## polar Pca2₁ phase of HfO2 with 6.25 cat.% Er and compensating vacancies on 1.56% of O sites, (001) film at 0% biaxial strain, one quasi-random Hf30Er2O63 cell, uniform polarization reversal through the tetragonal structure
DFT-LDA results
remark: not checked against measurements; the tetragonal structure is no minimum here, so the path may pass by others
energy barrier for polarization reversal: 63.3 meV per formula unit
relative energy of the reversed state (initial state = 0, dopants not redistributed): 14.4 meV per formula unit
half the switched polarization along c: 52.0 μC/cm2